Simulation summary

## CH3CH2C(O)CCCHCHC adsorbed on Mo(321)
optB88-vdW//rev-vdW-DF2 results
remark: the same calculation in rev-vdW-DF2 missed its lab check
formation energy taking CH4(g), H2O(g) and H2(g) as reference states: 5.16 eV